DFT results

[PBE+U] VNbO4 (space group Cmmm), spins alternating (001) planes: magnetic moment per atom = 0.00 μB/atom
[PBE] H4MnO2BrCl (space group Cm, no. 8), uniaxial strain ε = +1% along [010]: magnetic moment per atom = 0.56 μB/atom
[PBE] Cr2Ti3N5 (space group C2/m, no. 12), biaxially strained by +1.6% in the (010) plane: magnetic moment per atom = 0.42 μB/atom
[PBE] Fe (space group Fm-3m) (remark: doubtful): magnetic moment per atom = 1.01 μB/atom [measured: Fe (Im-3m): saturation moment per atom 2.2 μB (bulk)]
[PBE+U] CoNa5SO2 (space group P4/mmm, no. 123), biaxially strained by -1.5% in the (001) plane: magnetic moment per atom = 0.22 μB/atom
[vdW-DF] ReWSe3Te (space group P3m1, no. 156): magnetic moment per atom = 0.03 μB/atom
[PBEsol] η-Fe2C, +3% (100) biaxial strain, out-of-plane dimension fixed: magnetic moment per atom = 1.11 μB/atom [measured: unstrained Fe2C (ε): saturation moment per atom 1.15 μB]
[PBEsol] CoPd3Ni2 (space group Amm2): magnetic moment per atom = 0.74 μB/atom
[PBEsol] KLaCr2O6 (space group P4/mmm): magnetic moment per atom = 0.40 μB/atom
[AM05] CoAgCaAs2 (space group I-4m2, no. 119), -1.5% (001) biaxial strain, out-of-plane dimension fixed: magnetic moment per atom = 0.00 μB/atom
[revPBE] Co3Sr2BaO6 (space group C2, no. 5): magnetic moment per atom = 0.75 μB/atom
[r2SCAN] ZnMnCdSe3 (space group Imm2, no. 44) (remark: not the ground state): magnetic moment per atom = 0.83 μB/atom
[HSEsol] CuVCl2F (space group P2/m, no. 10) (remark: not the ground state): magnetic moment per atom = 0.60 μB/atom
[RPBE] Co2CaSrO4 (space group I4/mmm, no. 139), biaxially strained by +1.5% in the (110) plane: magnetic moment per atom = 0.51 μB/atom
[PBE] TaCrSe4 (space group Cmmm, no. 65): magnetic moment per atom = 0.47 μB/atom
[HSEsol] NbVS4 (space group P-6m2, no. 187), biaxially strained by -2.4% in the (0001) plane: magnetic moment per atom = 0.33 μB/atom